First-principles data

At the ωB97M-V//ωB97X-D3(BJ) level, the gas-phase ligand exchange SiH2I2 + Si(CH3)3(N(CH3)2) → SiH2IN(CH3)2 + SiI(CH3)3 shows a quantum tunnelling correction factor at 100 °C from the Eckart model for the highest transition state of 1, a quantum tunnelling correction factor at 200 °C from the Eckart model for the highest transition state of 1, a quantum tunnelling correction factor at 300 °C from the Eckart model for the highest transition state of 1 and a quantum tunnelling correction factor at 400 °C from the Eckart model for the highest transition state of 1.

According to ωB97M-V//ωB97X-D3(BJ), the gas-phase ligand exchange Hf(N(CH3)2)3Cp + BH3 → HfH(N(CH3)2)2Cp + BH2N(CH3)2 has a quantum tunnelling correction factor at 100 °C from the Eckart model for the highest transition state of 1, a quantum tunnelling correction factor at 200 °C from the Eckart model for the highest transition state of 1, a quantum tunnelling correction factor at 300 °C from the Eckart model for the highest transition state of 1 and a quantum tunnelling correction factor at 400 °C from the Eckart model for the highest transition state of 1.

At the ωB97M-V//ωB97X-D3(BJ) level, the gas-phase protolysis AlH(CH3)Cl + HCl → AlHCl2 + CH4 shows a quantum tunnelling correction factor at 100 °C from the Eckart model for the highest transition state of 1.4, a quantum tunnelling correction factor at 200 °C from the Eckart model for the highest transition state of 1.3, a quantum tunnelling correction factor at 300 °C from the Eckart model for the highest transition state of 1.2 and a quantum tunnelling correction factor at 400 °C from the Eckart model for the highest transition state of 1.1.

At the ωB97M-V//ωB97X-D3(BJ) level, the gas-phase ligand exchange Ni(acac)2 + SiH3N(CH3)2 → Ni(N(CH3)2)(acac) + SiH3OC(CH3)(CHC(CH3)(O)) (acac: acetylacetonate) shows a quantum tunnelling correction factor at 100 °C from the Eckart model for the highest transition state of 1, a quantum tunnelling correction factor at 200 °C from the Eckart model for the highest transition state of 1, a quantum tunnelling correction factor at 300 °C from the Eckart model for the highest transition state of 1 and a quantum tunnelling correction factor at 400 °C from the Eckart model for the highest transition state of 1.

At the ωB97M-V//ωB97X-D3(BJ) level, the gas-phase formation of Ni(PH2)Cl and HCl from NiCl2 and PH3 by protonolysis shows a quantum tunnelling correction factor at 100 °C from the Eckart model for the highest transition state of 1, a quantum tunnelling correction factor at 200 °C from the Eckart model for the highest transition state of 1, a quantum tunnelling correction factor at 300 °C from the Eckart model for the highest transition state of 1 and a quantum tunnelling correction factor at 400 °C from the Eckart model for the highest transition state of 1.

At the ωB97M-V//ωB97X-D3(BJ) level, the gas-phase oxidative addition IrH(CO)3 + CH3OH → IrH2(CH3O)(CO)3 shows a quantum tunnelling correction factor at 100 °C from the Eckart model for the highest transition state of 5.1, a quantum tunnelling correction factor at 200 °C from the Eckart model for the highest transition state of 2.5, a quantum tunnelling correction factor at 300 °C from the Eckart model for the highest transition state of 1.8 and a quantum tunnelling correction factor at 400 °C from the Eckart model for the highest transition state of 1.5.

At the ωB97M-V//ωB97X-D3(BJ) level, the bimolecular gas-phase abstraction step GeH3 + WOF4 → GeH3F + WOF3 shows a quantum tunnelling correction factor at 100 °C from the Eckart model for the highest transition state of 1.3, a quantum tunnelling correction factor at 200 °C from the Eckart model for the highest transition state of 1.2, a quantum tunnelling correction factor at 300 °C from the Eckart model for the highest transition state of 1.1 and a quantum tunnelling correction factor at 400 °C from the Eckart model for the highest transition state of 1.1.

According to ωB97M-V//ωB97X-D3(BJ), the gas-phase oxidative-addition pathway from Rh(CH2CHCH2)(CO)2 + PH3 to RhH(CH2CHCH2)(PH2)(CO)2 has a quantum tunnelling correction factor at 100 °C from the Eckart model for the highest transition state of 1, a quantum tunnelling correction factor at 200 °C from the Eckart model for the highest transition state of 1, a quantum tunnelling correction factor at 300 °C from the Eckart model for the highest transition state of 1 and a quantum tunnelling correction factor at 400 °C from the Eckart model for the highest transition state of 1.

According to ωB97M-V//ωB97X-D3(BJ), the gas-phase formation of WO(CH3CH2O)Cl3 and HCl from WOCl4 and CH3CH2OH by protonolysis has a quantum tunnelling correction factor at 100 °C from the Eckart model for the highest transition state of 1, a quantum tunnelling correction factor at 200 °C from the Eckart model for the highest transition state of 1, a quantum tunnelling correction factor at 300 °C from the Eckart model for the highest transition state of 1 and a quantum tunnelling correction factor at 400 °C from the Eckart model for the highest transition state of 1.

According to ωB97M-V//ωB97X-D3(BJ), the vapor-phase ligand metathesis of HfCl4 with SiF4 giving HfCl3F and SiClF3 has a quantum tunnelling correction factor at 100 °C from the Eckart model for the highest transition state of 1, a quantum tunnelling correction factor at 200 °C from the Eckart model for the highest transition state of 1, a quantum tunnelling correction factor at 300 °C from the Eckart model for the highest transition state of 1 and a quantum tunnelling correction factor at 400 °C from the Eckart model for the highest transition state of 1.

At the ωB97M-V//ωB97X-D3(BJ) level, the gas-phase protolysis RuCp2 + CH3SH → Ru(CH3S)Cp + CpH shows a quantum tunnelling correction factor at 100 °C from the Eckart model for the highest transition state of 1, a quantum tunnelling correction factor at 200 °C from the Eckart model for the highest transition state of 1, a quantum tunnelling correction factor at 300 °C from the Eckart model for the highest transition state of 1 and a quantum tunnelling correction factor at 400 °C from the Eckart model for the highest transition state of 1.

According to ωB97M-V//ωB97X-D3(BJ), the gas-phase protolysis BBrF2 + HF → BF3 + HBr has a quantum tunnelling correction factor at 100 °C from the Eckart model for the highest transition state of 1.7, a quantum tunnelling correction factor at 200 °C from the Eckart model for the highest transition state of 1.4, a quantum tunnelling correction factor at 300 °C from the Eckart model for the highest transition state of 1.3 and a quantum tunnelling correction factor at 400 °C from the Eckart model for the highest transition state of 1.2.